Calculated properties

CdTi(PO4)2 [C2/m] was studied in r²SCAN, where its me* (DOS) equals 6.4 m0, its CB effective density of states at room temperature equals 4e+20 cm⁻³, its energy distance from the lowest conduction band to the next equals 0.21 eV, its mh* equals 2.4 m0, its mdh* equals 2.8 m0 and its 300 K effective density of valence-band states NV equals 1.2e+20 cm⁻³.

Within r2SCAN+U, W2(HPO4)3(PO4) [P1] is found to have a me* (DOS) of 5.6 m0, a CB effective density of states at room temperature of 3.3e+20 cm⁻³, an energy offset of the next same-spin conduction band of 0.23 eV, an energy separation to the opposite-spin conduction band minimum of 0.55 eV, a mh* of 10 m0 and a mdh* of 7.4 m0.

Within r²SCAN, LiAsF6·H2O [Imma] is found to have a me* (DOS) of 0.97 m0, a CB effective density of states at room temperature of 2.4e+19 cm⁻³, an energy distance from the lowest conduction band to the next of 0.87 eV, a mh* of 8.3 m0, a mdh* of 12 m0 and a 300 K effective density of valence-band states NV of 1e+21 cm⁻³.

SmEuCuS3 [Pnma] was studied in r²SCAN, where its me* (DOS) equals 1.2 m0, its CB effective density of states at room temperature equals 3.3e+19 cm⁻³, its energy offset of the next same-spin conduction band equals 0.17 eV and its splitting between the top valence band and the next same-spin band equals 0.00 eV.

C16H15BrN2O2 [Cc] was studied in r2SCAN+rVV10, where its me* (DOS) equals 3.2 m0, its CB effective density of states at room temperature equals 1.5e+20 cm⁻³, its energy distance from the lowest conduction band to the next equals 0.21 eV, its mh* equals 2.5 m0, its mdh* equals 3.6 m0 and its 300 K effective density of valence-band states NV equals 1.7e+20 cm⁻³.

C11H9Cl2NO6 [P-1] was studied in r2SCAN+rVV10, where its me* (DOS) equals 15 m0, its CB effective density of states at room temperature equals 1.4e+21 cm⁻³, its energy distance from the lowest conduction band to the next equals 0.20 eV, its mh* equals 9.2 m0, its mdh* equals 8.3 m0 and its 300 K effective density of valence-band states NV equals 6e+20 cm⁻³.

VOF [C2] was studied in r2SCAN+U, where its me* (DOS) equals 6.0 m0, its CB effective density of states at room temperature equals 3.7e+20 cm⁻³, its energy offset of the next same-spin conduction band equals 0.00 eV, its energy separation to the opposite-spin conduction band minimum equals 1.43 eV, its mh* equals 13 m0 and its mdh* equals 6.9 m0.

Within r²SCAN, KH2PO4 [P2/c] is found to have a me* (DOS) of 0.53 m0, a CB effective density of states at room temperature of 9.7e+18 cm⁻³, an energy distance from the lowest conduction band to the next of 2.26 eV, a mh* of 40 m0, a mdh* of 29 m0 and a 300 K effective density of valence-band states NV of 3.9e+21 cm⁻³.

Li3AlH6 [P21/c] was studied in r²SCAN, where its me* (DOS) equals 0.83 m0, its CB effective density of states at room temperature equals 1.9e+19 cm⁻³, its energy distance from the lowest conduction band to the next equals 0.26 eV, its mh* equals 2.2 m0, its mdh* equals 4.8 m0 and its 300 K effective density of valence-band states NV equals 2.7e+20 cm⁻³.

Within r2SCAN+rVV10, CuCd2GaTe4 [I-42m] is found to have a me* (DOS) of 0.087 m0, a CB effective density of states at room temperature of 6.5e+17 cm⁻³, an energy distance from the lowest conduction band to the next of 1.38 eV, a mh* of 0.62 m0, a mdh* of 1.5 m0 and a 300 K effective density of valence-band states NV of 4.8e+19 cm⁻³.

Fr2Rh3S4 [Fmmm] was studied in r2SCAN+rVV10, where its me* (DOS) equals 7.4 m0, its CB effective density of states at room temperature equals 5e+20 cm⁻³, its energy offset of the next same-spin conduction band equals 0.16 eV, its energy separation to the opposite-spin conduction band minimum equals 1.16 eV, its mh* equals 2.4 m0 and its mdh* equals 2.2 m0.

Within r²SCAN, Na2RhH2F8 [C2/m] is found to have a me* (DOS) of 17 m0, a CB effective density of states at room temperature of 1.8e+21 cm⁻³, an energy offset of the next same-spin conduction band of 2.34 eV, an energy separation to the opposite-spin conduction band minimum of 1.93 eV, a mh* of 15 m0 and a mdh* of 9.0 m0.

Within r2SCAN+rVV10, C10H18N2S2 [C2/c] is found to have a me* (DOS) of 2.4 m0, a CB effective density of states at room temperature of 9.1e+19 cm⁻³, an energy distance from the lowest conduction band to the next of 0.19 eV, a mh* of 25 m0, a mdh* of 14 m0 and a 300 K effective density of valence-band states NV of 1.3e+21 cm⁻³.

Within r²SCAN, Rb2PmTbO4 [P2/m] is found to have a me* (DOS) of 0.67 m0, a CB effective density of states at room temperature of 1.4e+19 cm⁻³, an energy distance from the lowest conduction band to the next of 0.12 eV, a mh* of 2.5 m0, a mdh* of 6.9 m0 and a 300 K effective density of valence-band states NV of 4.5e+20 cm⁻³.

TlAu(IO3)4 [C2] was studied in r²SCAN, where its me* (DOS) equals 7.6 m0, its CB effective density of states at room temperature equals 5.2e+20 cm⁻³, its energy distance from the lowest conduction band to the next equals 1.10 eV, its mh* equals 2.0 m0, its mdh* equals 2.8 m0 and its 300 K effective density of valence-band states NV equals 1.2e+20 cm⁻³.

Within r2SCAN+U, ErFeO3 [Pnma] is found to have a me* (DOS) of 3.4 m0, a CB effective density of states at room temperature of 1.6e+20 cm⁻³, an energy offset of the next same-spin conduction band of 0.00 eV, a mh* of 3.2 m0, a mdh* of 4.5 m0 and a 300 K effective density of valence-band states NV of 2.4e+20 cm⁻³.

MgMn3CrO8 [C2/m] was studied in r2SCAN+U, where its me* (DOS) equals 0.64 m0, its CB effective density of states at room temperature equals 1.3e+19 cm⁻³, its energy offset of the next same-spin conduction band equals 0.38 eV, its energy separation to the opposite-spin conduction band minimum equals 0.68 eV, its mh* equals 2.1 m0 and its mdh* equals 1.8 m0.

Within r2SCAN+rVV10, C22H24N4O4Zn [P-1] is found to have a me* (DOS) of 8.2 m0, a CB effective density of states at room temperature of 5.9e+20 cm⁻³, an energy distance from the lowest conduction band to the next of 0.94 eV, a mh* of 7.1 m0, a mdh* of 6.7 m0 and a 300 K effective density of valence-band states NV of 4.4e+20 cm⁻³.

MgH4C4O6 [C2/c] was studied in r²SCAN, where its me* (DOS) equals 8.0 m0, its CB effective density of states at room temperature equals 5.7e+20 cm⁻³, its energy distance from the lowest conduction band to the next equals 0.06 eV, its mh* equals 6.9 m0, its mdh* equals 11 m0 and its 300 K effective density of valence-band states NV equals 8.6e+20 cm⁻³.

Within r2SCAN+rVV10, RbSrBeBr5 [C2/c] is found to have a me* (DOS) of 0.39 m0, a CB effective density of states at room temperature of 6.1e+18 cm⁻³, an energy distance from the lowest conduction band to the next of 0.61 eV, a mh* of 4.6 m0, a mdh* of 5.2 m0 and a 300 K effective density of valence-band states NV of 3e+20 cm⁻³.

CsK2PdF5 [P4/mbm] was studied in r²SCAN, where its me* (DOS) equals 28 m0, its CB effective density of states at room temperature equals 3.8e+21 cm⁻³, its energy distance from the lowest conduction band to the next equals 0.00 eV, its mh* equals 50 m0, its mdh* equals 42 m0 and its 300 K effective density of valence-band states NV equals 6.7e+21 cm⁻³.

Within r2SCAN+rVV10, CsCdPuTe3 [Cmcm] is found to have a me* (DOS) of 4.6 m0, a CB effective density of states at room temperature of 2.5e+20 cm⁻³, an energy offset of the next same-spin conduction band of 0.01 eV, an energy separation to the opposite-spin conduction band minimum of 1.24 eV, a mh* of 0.65 m0 and a mdh* of 0.47 m0.

RbLiTeI6 [P312] was studied in r2SCAN+rVV10, where its me* (DOS) equals 2.8 m0, its CB effective density of states at room temperature equals 1.2e+20 cm⁻³, its energy distance from the lowest conduction band to the next equals 0.15 eV, its mh* equals 8.1 m0, its mdh* equals 17 m0 and its 300 K effective density of valence-band states NV equals 1.7e+21 cm⁻³.

Cs2PuI2Cl4 [C2/m] was studied in r2SCAN+rVV10, where its me* (DOS) equals 8.5 m0, its CB effective density of states at room temperature equals 6.2e+20 cm⁻³, its energy offset of the next same-spin conduction band equals 0.22 eV, its mh* equals 3.0 m0, its mdh* equals 3.4 m0 and its 300 K effective density of valence-band states NV equals 1.6e+20 cm⁻³.